rock-salt PuBi; HSEsol (remark: not the ground state); calculated E_g: 0.0 eV
PdNi in P3m1, (11-20) surface, 7.9 Å film; hybrid DFT (HSE06) (remark: doubtful: it includes the strain energy of another functional's geometry); γ_surf: 1.5 J/m^2